Calculated properties

O migration along the O–Si⁴⁺–O path at the Si(001)/SiO₂ interface in the +1 charge state under +2.0% strain (model B, around site 16, Si–O–Si angles 143° and 152°); HSE06; formation energy relative to the atom in crystalline Si and a host with the same charge 4.29 eV; energy change in the hop 0.200 eV; migration barrier 0.453 eV
F hopping along O-Si⁴⁺-O in amorphous SiO2, model E (around 37: Si-O-Si 121° and 139°) with charge -1; PET-MAD (a learned potential); formation energy relative to the atom in crystalline Si and a host with the same charge 0.527 eV; energy change in the hop 0.637 eV
B hopping along Si³⁺-O-Si⁴⁺ at a Si(001)/SiO2 interface, model B (across 1: Si-O-Si 123°) with charge +1; HSE06 (VASP, on a learned potential's structure); formation energy relative to the atom in crystalline Si and a host with the same charge 1.62 eV; energy change in the hop -0.904 eV
H hopping along O-Si⁴⁺-O at a thick rough Si(001)/SiO2 interface, model A (around 21: Si-O-Si 136° and 142°) at -1.5% strain with charge +1; HSE06; formation energy relative to the atom in crystalline Si and a host with the same charge -1.21 eV; migration barrier 1.39 eV